{"compound": "NiWO4", "space_group": "P2/c", "system": "(001) surface, 7.3 Å film", "method": "HSEsol", "remark": "not the ground state", "net magnetic moment [μB/atom]": 0.3}
{"compound": "HfMoN2", "space_group": "P-6m2", "system": "(11-20) surface, 7.2 Å film", "method": "LDA", "remark": "doubtful: it includes the strain energy of another functional's geometry", "surface energy [J/m2]": 1.7}
{"compound": "Hf2ZrS6", "space_group": "C2/m", "system": "ultrathin sheet, 1 monolayer", "method": "PBE+D3(BJ)", "computed smallest direct gap [eV]": 1.232}
{"compound": "Ge2SbAlTe5", "space_group": "P3m1", "system": "neutral Li in an interstitial position, supercell size: 36 atoms", "method": "r²SCAN+rVV10", "computed gap between filled and empty levels [eV]": 0.000}
{"compound": "ordered Ta0.5Nb0.5As2 (010)", "space_group": "Cm", "system": "thickness t = 8.4 Å", "method": "PBEsol", "surface energy [J/m2]": 1.8}
{"compound": "K2TaNbO6", "space_group": "P4/mmm", "system": "neutral O vacancy (next to 1 Nb and 1 Ta), supercell size: 30 atoms", "method": "PBEsol", "remark": "doubtful: the cell, or its vacuum, may be too small for this result", "mean outward shift of the defect site's first shell of neighbours [Å]": 0.074, "largest shift of a host atom [Å]": 0.100}
{"compound": "elemental ruthenium", "system": "thin film exposing the (001) face, ≈10-Å-thick layer", "method": "PBE", "lattice constant a [Å]": 2.693, "mean distance to the nearest neighbour [Å]": 2.634, "height between the outermost atoms [Å]": 7.447}
{"compound": "Y2HfO5", "space_group": "Cmcm", "system": "(001) surface, 5.4 Å film", "method": "HSE06@PBE", "electron affinity [eV]": 1.3}
{"compound": "2H-carborundum (10-10)", "system": "13.3 Å slab, dangling bonds saturated with H", "method": "PBEsol", "ionization energy [eV]": 4.9}
{"compound": "CGe4Si7", "space_group": "Cm", "system": "neutral Si vacancy (site 1 of 7), supercell size: 36 atoms", "method": "r2SCAN", "density of states within about 0.4 eV of the Fermi level [states/eV per atom]": 0.165}
{"compound": "SnCuO2", "space_group": "P4mm", "system": "ultrathin sheet, 1 monolayer", "method": "LDA", "remark": "doubtful", "work function [eV]": 5.4}
{"compound": "rocksalt rubidium hydride (110)", "system": "thickness t = 16.8 Å", "method": "PBE+D4", "surface energy [J/m2]": 0.3}
{"compound": "HfGeTe4 (110)", "space_group": "Cmc21", "system": "thickness t = 11.5 Å", "method": "PBE", "surface energy [J/m2]": 0.5}
{"compound": "PdPtF6 (11-20)", "space_group": "R-3", "system": "thickness t = 10.5 Å", "method": "PBE", "ionization energy [eV]": 7.9}
{"compound": "ordered NiGe0.5Si0.5 (100)", "space_group": "Pmn21", "system": "thickness t = 6.8 Å", "method": "RPBE", "remark": "doubtful: it includes the strain energy of another functional's geometry", "surface energy [J/m2]": 1.4}
{"compound": "GeAs", "space_group": "I4mm", "system": "(100) surface, 16.8 Å film", "method": "r2SCAN", "remark": "doubtful: it includes the strain energy of another functional's geometry", "surface energy [J/m2]": 0.6}